DFT results

We ran r2SCAN+rVV10 on CsDyS<sub>2</sub> (No. 166) (for T = 300 K) and found that its phonon thermal conductivity along the a axis is 4.6 W/m-K, its lattice thermal conductivity along the b axis is 4.6 W/m-K and its c-axis phonon thermal conductivity k<sub>ph</sub> is 3.0 W/m-K.